* Zr2Cr3Fe (Amm2): r2SCAN minimum chromium–iron bond distance d_min 2.49 Å, nearest-neighbour Cr–Cr distance 2.50 Å, minimum zirconium–iron bond distance d_min 2.90 Å, minimum zirconium–chromium bond distance d_min 2.93 Å
* Ba5Au6 (Cmmm): r2SCAN interband ε2 at 3 eV 6.4, interband ε2 at 5 eV 4.9
* BaMgIrIn2 (P4/mmm): r2SCAN net magnetic moment μ 0.13 μ_B/atom
* RbCaAs (P4/nmm): GW (G0W0 from r2SCAN) calculated Eg (direct) 2.76 eV, quasiparticle renormalization factor Z at the VBM 0.75, quasiparticle residue at the bottom of the conduction band 0.79, calculated band-gap energy (incl. SOC) 2.57 eV, calculated minimum vertical band gap in the presence of SOC 2.70 eV